{"formula": "Al3CoIr2", "sg": "P-3m1", "xc": "AM05", "density of states within about 0.2 eV of the Fermi level [states/eV per atom]": 0.468}
{"formula": "ε-tantalum(III) nitride", "sg": "P-62m", "xc": "TM", "density of states within about 0.2 eV of the Fermi level [states/eV per atom]": 0.093}
{"formula": "VSeTe", "sg": "C2/m", "xc": "PBEsol+SOC", "density of states within about 0.2 eV of the Fermi level [states/eV per atom]": 0.681, "largest spin moment on one atom [μB]": 0.789, "largest orbital moment on one atom, in size [μB]": 0.003}
{"formula": "RuBaSb", "sg": "P4/nmm", "xc": "PBEsol", "density of states within about 0.2 eV of the Fermi level [states/eV per atom]": 0.787, "shear modulus (Hill average) [GPa]": 24.97, "Young's modulus (Hill average) [GPa]": 61.63, "elastic constant C11 [GPa]": 118.3, "elastic constant C12 [GPa]": 43.20, "elastic constant C13 [GPa]": 19.41}
{"formula": "Ru3WMo4", "sg": "P4/mmm", "xc": "r2SCAN", "density of states within about 0.2 eV of the Fermi level [states/eV per atom]": 1.164}
{"formula": "W6RuCo", "sg": "Pm-3", "xc": "r2SCAN+rVV10", "density of states within about 0.2 eV of the Fermi level [states/eV per atom]": 1.035}
{"formula": "IrNdSi3", "sg": "I4mm", "xc": "PBEsol", "density of states within about 0.2 eV of the Fermi level [states/eV per atom]": 1.096, "spin polarisation near the Fermi level [%]": 74.40, "largest spin moment on one atom [μB]": 3.167}
{"formula": "Al4NiTi", "sg": "Amm2", "xc": "HSE06", "density of states within about 0.2 eV of the Fermi level [states/eV per atom]": 0.396}
{"formula": "Ti2HfTe6", "sg": "P-31m", "xc": "HSE06+D3(BJ)", "density of states within about 0.2 eV of the Fermi level [states/eV per atom]": 0.284}
{"formula": "Al4Sb3Se", "sg": "Pmm2", "case": "on the lattice of Sc4Sb3Se", "xc": "LDA", "density of states within about 0.2 eV of the Fermi level [states/eV per atom]": 0.373}
{"formula": "CuCo2Hf", "sg": "P4/mmm", "xc": "LDA", "density of states within about 0.2 eV of the Fermi level [states/eV per atom]": 1.075, "mean Fermi velocity [10⁵ m/s]": 1.846, "spin polarisation near the Fermi level [%]": -59.40, "largest spin moment on one atom [μB]": 0.334}
{"formula": "Al7Co", "sg": "P2/m", "xc": "HSEsol+SOC", "density of states within about 0.2 eV of the Fermi level [states/eV per atom]": 0.322}
{"formula": "Nb2V", "sg": "I4/mmm", "case": "on the lattice of VMo2", "xc": "optB88-vdW", "density of states within about 0.2 eV of the Fermi level [states/eV per atom]": 1.407, "mean Fermi velocity [10⁵ m/s]": 4.314}
{"formula": "HfLi2P2", "sg": "P-3m1", "xc": "BEEF-vdW", "density of states within about 0.2 eV of the Fermi level [states/eV per atom]": 0.068, "shear modulus (Hill average) [GPa]": 45.52, "Young's modulus (Hill average) [GPa]": 113.1, "elastic constant C11 [GPa]": 141.9, "elastic constant C12 [GPa]": 46.94, "elastic constant C13 [GPa]": 40.18}
{"formula": "In2ZnAg", "sg": "Amm2", "xc": "mBEEF", "density of states within about 0.2 eV of the Fermi level [states/eV per atom]": 0.302, "mean Fermi velocity [10⁵ m/s]": 12.29}
{"formula": "Hf3Fe2Ni", "sg": "P4/mmm", "case": "+3% uniaxial strain along [100]", "xc": "WC", "density of states within about 0.2 eV of the Fermi level [states/eV per atom]": 0.891, "uniaxial stress, positive in tension [GPa]": 5.695}
{"formula": "NbO (niobium(II) oxide)", "sg": "Pm-3m", "case": "at 2.5 GPa", "xc": "BEEF-vdW", "density of states within about 0.2 eV of the Fermi level [states/eV per atom]": 0.389}
{"formula": "hexagonal tantalum diboride", "case": "-3% uniaxial strain along [11-20], other dimensions held", "xc": "rMS-RPBEl", "density of states within about 0.2 eV of the Fermi level [states/eV per atom]": 0.326, "mean Fermi velocity [10⁵ m/s]": 8.992, "energy relative to the unstrained cell [meV/atom]": 17.61, "uniaxial stress, positive in tension [GPa]": -21.16}
{"formula": "Pt5Co4", "sg": "I4/mmm", "xc": "LDA+SOC", "density of states within about 0.2 eV of the Fermi level [states/eV per atom]": 1.106, "largest spin moment on one atom [μB]": 1.715, "largest orbital moment on one atom, in size [μB]": 0.056}
{"formula": "NiV5", "sg": "Cmmm", "case": "at 6 GPa", "xc": "PBEsol", "density of states within about 0.2 eV of the Fermi level [states/eV per atom]": 1.168}
{"formula": "VIr2Zn", "sg": "P4/mmm", "xc": "LDA", "density of states within about 0.2 eV of the Fermi level [states/eV per atom]": 0.768, "mean Fermi velocity [10⁵ m/s]": 4.874}
{"formula": "WVNb", "sg": "P4/nmm", "xc": "PBEsol", "density of states within about 0.2 eV of the Fermi level [states/eV per atom]": 1.080, "shear modulus (Hill average) [GPa]": 51.35, "Young's modulus (Hill average) [GPa]": 143.1, "elastic constant C11 [GPa]": 345.1, "elastic constant C12 [GPa]": 171.9, "elastic constant C13 [GPa]": 163.4}
{"formula": "Au2Mg2Ca", "sg": "I4/mmm", "xc": "r2SCAN", "density of states within about 0.2 eV of the Fermi level [states/eV per atom]": 0.420, "Drude plasma energy (mean over directions) [eV]": 6.103, "Drude plasma energy (in the basal plane) [eV]": 6.039, "Drude plasma energy (along c) [eV]": 6.229, "resistivity times mean free path, ρλ (mean over directions) [10⁻¹⁶ Ω m²]": 12.25, "resistivity times mean free path, ρλ (in the basal plane) [10⁻¹⁶ Ω m²]": 12.31}
{"formula": "W2ZrB2", "sg": "I4/mmm", "xc": "rev-vdW-DF2", "density of states within about 0.2 eV of the Fermi level [states/eV per atom]": 0.305}